DFT results

At the ωB97X-D3(BJ) level, gaseous PH(iPr)⁺ (singlet, rearranged, cation of: hydrido(isopropyl)phosphorus) shows a minimum P-H distance of 1.415 Å and a minimum P-C distance of 1.817 Å.